First-principles data

[HSE06] diamond-cubic germanium, point defect Si_Ge, in its lowest form at each charge: change in formation energy at a hydrostatic volume change of -1.5% (charge 0) = -24 meV, change in formation energy at a hydrostatic volume change of +1.5% (charge 0) = 23 meV, change in formation energy at -2% biaxial strain in the (001) plane (charge 0) = -41 meV, change in formation energy at +2% biaxial strain in the (001) plane (charge 0) = 40 meV, change in formation energy at -1% strain under uniaxial stress along [110] (charge 0) = -10 meV, change in formation energy at +1% strain under uniaxial stress along [110] (charge 0) = 10 meV
[PBE0-D3(BJ)//ωB97X-D3(BJ)] the gas-phase dissociation SnH3(OMe) → SnH2(OMe) + H (remark: not checked against measurements): bond dissociation energy at 0 K = 3.00 eV
[r²SCAN] amorphous Ga-Zn mixed oxide with a molar Ga-to-Zn ratio of 1:1, O atom (bonded to 2 Ga and 1 Zn; 3.46 Å from the defect) at interstitial H (charge -1; as a hydroxyl; nearest metals Ga at 2.4 Å, Ga at 2.5 Å, Zn at 2.5 Å, Ga at 2.7 Å and Ga at 2.9 Å) (remark: such values missed their lab check; a learned potential made the glass; metals trap two of the electrons, and in HSE06 such forms are almost never as stable as charge +1; includes a lasting rearrangement of the glass): quadrupole coupling C_Q of ¹⁷O = 4.16 MHz, field-gradient asymmetry η = 0.35
[r²SCAN] amorphous Ga-Zn mixed oxide with a molar Ga-to-Zn ratio of 2:1, O atom (bonded to 2 Ga and 1 Zn; 3.13 Å from the defect) at an O vacancy (charge +2; the missing O was bonded to 3 Ga; nearest metals Ga at 2.0 Å, Ga at 2.2 Å, Ga at 2.4 Å, Zn at 3.1 Å and Ga at 3.1 Å) (remark: not checked against measurements; a learned potential made the glass; without the cell's charged background, about 0.2 eV higher per unit of positive charge; with the core hole its sign may differ): initial-state O 1s binding-energy shift (relative to its element's mean in the defect-free film) = 0.15 eV, initial-state O 1s binding-energy shift (relative to the same atom without the defect) = -0.02 eV
[r²SCAN+rVV10] H-terminated Si(110) (apart from the reaction site), band of the Si-H stretch of SiH bonded to three Si (3 modes per cell) at the reacting site before the step SiHCl3(g) → SiCl3* + H* (at two bonded surface atoms (bare Si and bare Si)), 1.3 nm² cell: harmonic wavenumber of the band's lowest mode = 2132 cm-1, harmonic wavenumber of the band's highest mode = 2142 cm-1
[ωB97M(2)//PBE0-D3(BJ)] gas-phase reaction TiCl4(NH2Me) → TiCl4 + MeNH2 (remark: not checked against measurements): bond dissociation enthalpy at 298 K = 80.1 kJ/mol
[ωB97M-V//ωB97X-D3(BJ)] gaseous PI2, name: phosphorus diiodide: P 3p share of the extra electron's orbital in the relaxed anion = 80 %, I 5p share of the extra electron's orbital in the relaxed anion = 18 %, root-mean-square radius of the extra electron's orbital in the relaxed anion = 1.9 Å
[r²SCAN+rVV10] amorphous Ta2O5 with 4.7 OH/nm², reaction O-H* + Ru(EtCp)(dmpd) → O-Ru(dmpd)* + EtCpH (Ru(EtCp)(dmpd) = (2,4-dimethylpentadienyl)(ethylcyclopentadienyl)ruthenium), 1.27 nm² cell (remark: one patch of a glass that a learned potential made; the slab has a lower form): length of the new Ru-O bond in the product = 1.98 Å
[optB88-vdW on rev-vdW-DF2 geometries] pristine Mo(110), ordered monolayer of the thiol C11H24OS (R-SH → RS* + ½ H2, R = 11-hydroxyundecyl) (remark: this kind of calculation missed its lab check): packing density with the lowest energy per molecule (out of 3.58, 4.09 and 4.77) = 3.58 molecules/nm²
[HSE06-D3(BJ)//r²SCAN+rVV10] β-Si3N4(0001) surface with 6.0 NH2/nm² and 6.0 NH/nm², reaction N-H* + Ti(NMe2)4 → N-Ti(NMe2)3* + HNMe2 (first ligand exchange), 1.50 nm² cell (remark: r2SCAN+rVV10 missed its lab check on barriers; includes a rearrangement after desorption): overall barrier (largest rise from any state to a later one, desorption included) = 1.24 eV
[rev-vdW-DF2] MeNH2 adsorbed on bare Co(0001), coverage 1.19 per nm², intact: shortest bond from adsorbate N to surface Co = 2.08 Å
[ωB97M-V//ωB97X-D3(BJ)] dissociative ionization of gaseous MoH4 by electron impact to give rearranged MoH3⁺, neutral H and 2 outgoing electrons (remark: not checked against measurements): thermochemical threshold energy at 0 K = 9.95 eV
[r²SCAN] C interstitial at the asymmetric Σ75 (3 -4 0)/(2 -11 10) grain boundary in fcc Ir (misorientation 52.2°), site ranked 82 of 160 from the most stable by a learned potential, 0.9 solute atoms per nm² (remark: not checked against measurements): segregation energy from its most stable site in bulk Ir (negative if bound) = -0.91 eV
[ωB97X-D3(BJ)] gaseous GeMe3(CH2tBu)⁺, doublet, cation of: trimethyl(neopentyl)germane: zero-point energy = 7.069 eV
[transition-state theory on r²SCAN+rVV10] bare TiN(100) surface, reaction Ru(dmbd)(CO)3 → Ru(dmbd)(CO)2* + CO* (Ru(dmbd)(CO)3 = tricarbonyl(2,3-dimethylbutadiene)ruthenium) at a full inhibitor layer of trimethoxy(propyl)silane (bound by Si(nPr)(OMe)3 → SiC5H13O2* + CH3O*; 1.7 per nm²), 1.78 nm² cell, gas at 10 Pa (remark: not checked against measurements; an unconfirmed saddle; with estimated vibrations): log10 of the reverse rate constant in s⁻¹ (250 °C) = 6.0
[LAK on r²SCAN geometries] amorphous In-Zn mixed oxide with a molar In-to-Zn ratio of 1:3, O atom (bonded to 1 In and 3 Zn at 1.95 to 2.05 Å), defect-free, quenched sample 2 (remark: such values missed their lab check; a learned potential made the glass): quadrupole coupling C_Q of ¹⁷O = -1.49 MHz
[transition-state theory on optB88-vdW//r²SCAN+rVV10] AlN(0001), with NH2 on three in four of the top Al atoms and NH3 on the rest, tetrakis(ethylmethylamido)hafnium adsorbed, 1.00 nm² cell (remark: not checked against measurements; crowded by its periodic images; the polar slab has an unscreened field): Arrhenius activation energy of molecular desorption (250 °C) = 1.20 eV, log10 of the rate constant of molecular desorption in s⁻¹ (150 °C) = 5.5, log10 of the rate constant of molecular desorption in s⁻¹ (250 °C) = 8.3, log10 of the rate constant of molecular desorption in s⁻¹ (350 °C) = 10.1, log10 of the rate constant of molecular desorption in s⁻¹ (450 °C) = 11.4
[PBEsol] anatase TiO2 with 1 Lu for Ti and 1 F for O in 8 formula units, lowest arrangement found, stress-free, space group Cmm2 (remark: not checked against measurements): lowest zone-center optical phonon (24-atom cell, no LO-TO splitting) = 50 cm-1, highest zone-center optical phonon (24-atom cell, no LO-TO splitting) = 815 cm-1
[r²SCAN+rVV10] clean C(100)-(2×1) surface of diamond, with symmetric dimers, after uptake of 7.9 F atoms/nm², 1.01 nm² cell (remark: from a provisional projection; r2SCAN+rVV10's magnetism here may be an artefact): mean F-C ICOHP (added F bonded to 1 C) = -12.61 eV, mean F-C bond order ICOBI (added F bonded to 1 C) = 0.90
[HSE06] hexagonal moly disilicide, point defect Cr_i (remark: an unsure finite-size correction; a lower state may be missing; less sure for a partly filled d or f shell; this method missed its lab check): transition level above valence band (0/-2) = 0.21 eV, transition level below conduction band (0/-2) = 0.33 eV
[harmonic transition-state theory on r²SCAN+rVV10//rev-vdW-DF2] CCN(ads) → C2(ads) + N(ads) on CoAl(110) with mixed Al/Co termination (remark: the same calculation in rev-vdW-DF2 missed its lab check on barriers; the program warned about an electronic state; the slab's lower magnetic state isn't used): log10 of the backward rate constant in s⁻¹ (300 °C, per site at unit coverages) = -4.0
[HSE06] O interstitial in amorphous In-Ga-Zn-O (In:Ga:Zn = 1:4:1), at a site where it rests at charge 0 as a peroxide ion, with O bonded to Ga at 1.91 Å, Zn at 1.94 Å, and O bonded to Ga at 1.86 Å, In at 2.26 Å (remark: a learned potential made the glass; not checked against measurements, and a related check on crystals missed; one site in one model; includes a lasting rearrangement of the glass): transition level above valence band (0/-2) = 1.75 eV
[DD-r²SCAN] wurtzite gallium mononitride [P6_3mc], point defect Re_Ga, net spin 1 μB at charge +1 and 0 μB at charge 0 (remark: such values missed their lab check): vertical emission energy if radiative (electron capture at charge +1) = 0.06 eV, vertical photoionization energy (electron release from charge 0) = 1.10 eV, vertical emission energy if radiative (hole capture at charge 0) = 2.59 eV, vertical photoionization energy (hole release from charge +1) = 3.63 eV
[RPBE//rev-vdW-DF2] surface-bound SiH2CH2CHCH2 on silicon-terminated NiSi2(111) (remark: the same calculation in rev-vdW-DF2 missed its lab check): formation energy (against CH4(g), SiH4(g) and H2(g)) = 2.92 eV
[ωB97X-D3(BJ)] the product complex of the gas-phase ligand exchange RhCl3 + AlH(CH3)2 → RhHCl2 + Al(CH3)2Cl, singlet: Rh-Al distance (additional bond between the two reactants) = 2.48 Å, Rh-Al Mayer bond order (additional bond between the two reactants) = 0.32, Rh-C distance (additional bond between the two reactants) = 2.04 Å, Rh-C Mayer bond order (additional bond between the two reactants) = 0.94, Cl-Al distance (additional bond between the two reactants) = 2.19 Å, Cl-Al Mayer bond order (additional bond between the two reactants) = 0.76
[r²SCAN on r²SCAN+rVV10 geometries] bare NiAl(110) surface, surface Ni atom (bonded to 6 Al and 3 Ni, and to P of the adsorbate; 0.2 Å below the adsorbate-free surface's top heavy atom; one of 2 alike) beside reacted PCl3 (split into P (on Al and Ni) and 3 × Cl (on Al and Ni)), coverage 1.08 per nm² (remark: other products may be lower): Bader charge of Ni (ground state) = -1.56 e, Bader charge of Ni (with the core hole, counting its charge) = -0.83 e
[r²SCAN-D4//ωB97X-D3(BJ)] gas-phase dissociative electron attachment e⁻ + Si(iBu)Cl3 → Si(iBu)Cl2⁻ + Cl (remark: not checked against measurements): thermochemical threshold energy at 0 K = 2.64 eV
[HSE06-D3//r²SCAN+rVV10] CH3 on the hydroxylated (-111) facet of monoclinic-phase HfO2 bearing both terminal (2.3 nm⁻²) and bridging (2.3 nm⁻²) OH, coverage 0.76 per nm², intact (remark: not checked against measurements): adsorption energy (negative if bound) = -0.51 eV
[r²SCAN] alpha-aluminum(III) oxide, point defect v_O, in its lowest form at each charge (remark: not checked against measurements): lowest principal value of the elastic dipole (positive if it expands the crystal) (charge +2, Fermi level at the valence band top) = -0.1 eV, middle principal value of the elastic dipole (positive if it expands the crystal) (charge +2, Fermi level at the valence band top) = 1.2 eV, highest principal value of the elastic dipole (positive if it expands the crystal) (charge +2, Fermi level at the valence band top) = 17.1 eV
[r²SCAN] SnO2 (P42/mnm) with Cl on 3.12% of the O sites (1.7×10²¹ cm⁻³), periodic array of neutral dopants, at the undoped r2SCAN lattice, site symmetry mm2, no spin-orbit coupling (remark: not checked against measurements; another form is close in energy, and other methods may prefer it): dopant scattering potential for electrons (rms matrix element times cell volume, between states 0.82 Å⁻¹ apart and 1.90 eV from the band edge) = 28 eV Å³
[scalar-relativistic Hartree-Fock] an isolated pair of neutral K and Rh atoms, lowest electronic state found, head-on collision, by centre-of-mass energy (remark: not checked against measurements): distance of closest approach (at 3 eV) = 2.016 Å, distance of closest approach (at 10 eV) = 1.609 Å, distance of closest approach (at 30 eV) = 1.325 Å, distance of closest approach (at 100 eV) = 1.036 Å, distance of closest approach (at 300 eV) = 0.807 Å, distance of closest approach (at 1000 eV) = 0.576 Å
[r²SCAN] N on O's site in amorphous In-Zn oxide (In:Zn = 1:1), at an O site originally bonded to Zn at 1.93 Å, In at 2.11 Å, In at 2.13 Å, In at 2.62 Å (remark: a learned potential made the glass; not checked against measurements, and a related check on crystals missed; one site in one model): transition level above valence band (+1/-1) = 0.35 eV